Formula & Case & Functional & Remark & Energy released on binding 2 free Cl atoms at constant charge +2 [eV] & Binding energy of 2 Cl relative to free atoms (positive = bound), with the Fermi level at the valence band maximum of amorphous InGaZnO$_4$ [eV] \\
\hline
missing O atom with 2 Cl atoms added, near the boundary of amorphous SiO$_2$ on amorphous InGaZnO$_4$ & 0.8 Å from interface 1 on the amorphous InGaZnO$_4$ side & DFT-HSE06 & one site in one model; a lower structure may be missing; includes a wider rearrangement of the stack; its depth differs with its charge; not checked against measurements & 1.66 & 1.66 \\